With r2SCAN+rVV10, we obtain for TiSnPtSe₆ (Cm, monoclinic) a calculated VBM–CBM gap of 0.72 eV.
With LDA (VWN), we obtain for Li₈Pb (I4/mmm, tetragonal) (on the lattice of Li8Ge) a calculated VBM–CBM gap of 0.00 eV.